{"compound": "gas-phase reaction SiI3OH → SiI2OH + I", "method": "a collision-limit estimate on r2SCAN-D4//PBE0-D3(BJ) with Lindemann falloff", "remark": "not checked against measurements", "log10 of the upper-bound first-order rate constant (s⁻¹) at 300 °C under 100 Pa of N2": -8.2}
{"compound": "gas-phase reaction PhEt → cyclo[C(CH2)CHCHCHCHCH] + CH3", "system": "PhEt: ethylbenzene", "method": "a collision-limit estimate on PBE0-D3(BJ) with Lindemann falloff", "remark": "not checked against measurements", "log10 of the upper-bound first-order rate constant (s⁻¹) at 300 °C under 100 Pa of N2": -10.2}
{"compound": "gas-phase reaction MoOCl2 → MoCl2 + O", "method": "a collision-limit estimate on CCSD(T)//PBE0-D3(BJ) with Lindemann falloff", "remark": "not checked against measurements", "log10 of the upper-bound first-order rate constant (s⁻¹) at 300 °C under 100 Pa of N2": -44.7}
{"compound": "gas-phase reaction CHF3 → CHF2 + F", "method": "a collision-limit estimate on ωB97M(2)//PBE0-D3(BJ) with Lindemann falloff", "remark": "not checked against measurements", "log10 of the upper-bound first-order rate constant (s⁻¹) at 300 °C under 100 Pa of N2": -32.8}